## TiPd2Zn3 (P4mm, No. 99), neutral Ti-site vacancy, 24-atom cell, from the pure elements
r²SCAN results
formation energy: 1.6 eV

## Zr2CoNiSb2 (I-42d, No. 122), (1 1 0) surface plane, 8.5 Å film
r²SCAN results
work function: 4.1 eV